| Crystal | Symmetry | System | observed | Theory | Remark | Result |
|---|---|---|---|---|---|---|
| GeN<sub>4</sub>SiZn<sub>2</sub> | Pc | - | - | SevenNet-0 (machine-learned potential) | - | formation energy per atom -0.53 eV/atom |
| Mo<sub>2</sub>Ta<sub>3</sub>W | Amm2 | -0.75% uniaxial strain parallel to [010] | - | EAM (force field) | - | strain energy E<sub>s</sub> 0.769 meV atom⁻¹; longitudinal stress in uniaxial tension (+) or compression (−) -1.967 GPa |
| AlNi<sub>2</sub>W | Fm-3m | at a pressure of 4 GPa | - | EAM (force field) | - | wavenumber of the lowest-lying optical phonon at the Brillouin zone centre (negative if imaginary) 193.8 1/cm |
| antifluorite Be<sub>2</sub>C | - | -0.75% uniaxial strain parallel to [111] | - | WC | - | theoretical lowest direct band-gap energy E<sub>dir</sub> 4.178 eV |
| AsIn | - | at a pressure of 3 GPa | AsIn (zinc blende, F-43m) at ambient pressure: band gap 0.36 eV | HSE | - | theoretical lowest direct band-gap energy E<sub>dir</sub> 0.757 eV |
| Ga2NP | P3m1 | - | - | GGA-PBE | - | density of states within about 0.2 eV of the Fermi energy 0.082 states/eV per atom |
| KLaO<sub>6</sub>Sn<sub>2</sub> | Pmm2 | - | - | r²SCAN | - | Debye temperature (elastic) 539.6 K |
| Al4TeSe2S | P3m1 | - | - | SevenNet-l3i5+D3(BJ) (machine-learned potential) | - | formation energy per atom -0.59 eV/atom |
| CGeSi<sub>2</sub> | P3m1 | - | - | GGA-PBEsol | - | formation energy per atom 0.38 eV/atom |
| SnMoS2Se2 | P3m1 | +1.6% biaxial strain in the (0001) plane | - | WC | - | theoretical bandgap energy 0.00 eV |
| Cd<sub>3</sub>O<sub>2</sub>Se | P-3m1 | - | - | LDA (VWN) | - | theoretical bandgap energy 0.00 eV |
| Al<sub>3</sub>AsP<sub>2</sub> | Imm2 | - | - | GGA-PBEsol | - | a-axis length 3.918 Å; lattice constant b 11.75 Å; c-axis length 5.538 Å; mass density 2.838 g/cm^3; mean nearest-neighbour distance 2.382 Å; minimum distance from P to its nearest neighbors 2.370 Å |
| CoIr | C2/m | - | - | GGA-PBEsol | - | net magnetization 0.84 μB per atom |
| NbO<sub>8</sub>TiV<sub>2</sub> | Pmmm | at a pressure of 20 GPa | - | GGA-PBEsol | - | largest V–ligand distance in the first coordination shell 1.925 Å; dilatation ΔV/V -6.967 % |
| AlDyO<sub>3</sub> | R-3c | - | - | r2SCAN+rVV10 | - | net magnetization 1.00 μB per atom |
| Ga<sub>2</sub>MnPt | Fm-3m | lattice parameters set to MnCoGa<sub>2</sub> values | - | DFT-LDA | doubtful | density of states within about 0.2 eV of the Fermi energy 0.420 states/eV per atom |